First-principles data

## YSc₄N₅ (R3̄m)
GGA-PBE results
density: 4.627 g/cm^3
mean nearest-neighbor separation: 2.290 Å
a: 3.252 Å
length of lattice vector c: 39.82 Å
⟨d⟩ from the Y site to its 6 NNs: 2.377 Å

## Al₂Ga₄PAs₅ (Cm), +1.5% biaxial strain parallel to (100)
GGA-PBEsol results
volume per atom: 23 A^3/atom

## Ta3VO10 (Amm2)
PET-OMAD-S (machine-learned potential) results
remark: without LO-TO splitting
highest phonon wavenumber at q = 0 (without LO–TO splitting): 1009 1/cm

## PtCo₂Ir (C2/m), +2% biaxial strain parallel to (001)
PET-OMat-S (machine-learned potential) results
volume per atom: 14 A^3/atom